Calculated properties

Task: estimate the GGA-PBEsol result for FePtCo2Pd8 (Pm) (remark: doubtful).
Answer: formation energy from the elements -0.01 eV per atom